## LiMg3Rh2 (01-11) in P-3m1
r²SCAN results
work function: 3.19 eV

## NSc6Zr2 (010) in C2/c
r²SCAN results
work function: 3.21 eV

## GdTl in P4/mmm, (111) surface
r²SCAN results
work function: 3.30 eV

## AuSn3Se2 in P-3m1, (01-11) surface
r²SCAN+rVV10 results
work function: 4.32 eV

## CLu2Te (0001) in P63/mmc
r²SCAN+rVV10 results
work function: 5.03 eV

## Hf4N5U (10-11) in R-3m
r²SCAN results
work function: 3.48 eV

## Bi2In2Se5 (0001) in P-3m1
r²SCAN+rVV10 results
work function: 4.79 eV

## N3Ti4 (001) in C2/m
r²SCAN results
work function: 3.40 eV

## Ag2CdZn (001) in P4/mmm
r²SCAN results
work function: 3.95 eV

## In3Te in Imma, (110) surface
RPBE results
work function: 3.75 eV

## BaNi2Ge2 in I4/mmm, (102) surface, no spin
r²SCAN results
work function: 3.79 eV

## EuI3 (010) in Cmcm
r²SCAN+rVV10 results
work function: 6.42 eV

## orthorhombic CaO3V (100) in Pnma
r²SCAN results
work function: 4.08 eV

## Al2CoY (041) in Cmcm, nonmagnetic calculation
r²SCAN+rVV10 results
work function: 3.77 eV

## ErPt2Si2 (112) in I4/mmm
r²SCAN results
work function: 4.47 eV

## Nb5V2 (105) in I4/mmm
GGA-PBEsol results
work function: 4.49 eV

## CrRhTi2 (212) in P4/mmm
r²SCAN results
work function: 3.85 eV

## Ho2LaSi4 (100) in Immm
r²SCAN results
work function: 3.46 eV

## CoOs (011) in Pmma
r²SCAN results
work function: 5.02 eV

## CoP (210) in Pnma
r²SCAN results
work function: 5.20 eV

## Al2N3Ti5 (01-12) in R-3m
r²SCAN results
work function: 3.76 eV

## WIr2 in Cmcm, (311) surface
r²SCAN results
work function: 5.09 eV

## RuCuBe2 in P4/mmm, (221) surface
r²SCAN results
work function: 4.52 eV

## Co2Ge3Sm3 (170) in Cmcm, nonmagnetic calculation
GGA-PBEsol results
work function: 3.04 eV

## YAg2 in I4/mmm, (110) surface
r²SCAN results
work function: 3.65 eV

## Al7Mg2 (40-3) in C2/m
r²SCAN results
work function: 4.09 eV

## FeSb2Y6 (10-10) in P-62m
r²SCAN results
work function: 3.06 eV

## Cu2Ni5V (116) in I4/mmm, nonmagnetic calculation
RPBE results
work function: 4.60 eV

## CuSc2Si3 (113) in Fmmm
r²SCAN results
work function: 4.21 eV

## RhTa8 (0001) in R-3
r²SCAN results
work function: 3.77 eV

## Sc5As4Te in P63/mmc, (10-12) surface
r²SCAN+rVV10 results
work function: 3.87 eV

## Er2Sn4Zr3 (30-34) in P63/mcm
r²SCAN results
work function: 3.83 eV